Simulation summary

Within r²SCAN+rVV10, a Ta_{Ge} center in Ge₄SeS₃ (space group P1̄) (atomically ordered alloy, substitution at the 2i Wyckoff site, 3 neighbouring S atoms, average site–S distance 2.44 Å) is found to have a nearest-neighbour Ta–S distance, charge state -2 of 2.46 Å and a Δr(Ta) from the lattice site, q = -2 of 0.86 Å.